First-principles data

1. Au3Sn4(100) surface (space group C2/m, No. 12), 3.8 Å thick layer: vdW-DF3-opt2 work function 4.62 eV
2. triiron silicide(0001) surface (space group P63/mmc, No. 194), 6.1 Å thick layer: v2-sregTM work function 4.88 eV
3. TaW4Ir5(110) surface (space group P4/mmm, No. 123), 5.9 Å thick layer: HSE06 hybrid DFT work function 4.84 eV
4. MgTm(110) surface (space group Pm-3m, No. 221), 5.4 Å thick layer: DFT (PBEsol) work function 3.37 eV
5. Co3PtNi2, (100)-oriented film, thickness: approx. 11 Å, indexing: ordered cell, substitution: Pd for outermost Ni: HISS (remark: doubtful: the k-mesh, or the interpolation on it, may be too coarse) work function 4.26 eV
6. NbNiSn(110) surface (space group F-43m, No. 216), 6.3 Å thick layer: r²SCAN+rVV10 work function 4.65 eV
7. ThCd2(10-11) surface (space group P6/mmm, No. 191), 13.3 Å thick layer: mBEEF work function 3.62 eV
8. LaYZn2In2(11-20) surface (space group P-3m1, No. 164), 9.3 Å thick layer: r2SCAN meta-GGA work function 3.68 eV
9. BaScAs(101) surface (space group P4/nmm, No. 129), 4.0 Å thick layer: r²SCAN+SOC work function 3.10 eV
10. NbVSi(001) surface (space group Pnma, No. 62), 15.7 Å thick layer: HSEsol work function 4.15 eV
11. Ti5AlSb2(101) surface (space group I4/mcm, No. 140), 4.6 Å thick layer: HISS work function 4.06 eV
12. Ni2Sn3, (0001)-oriented film, roughly 11 angstroms thick: DFT (PBEsol) work function 4.09 eV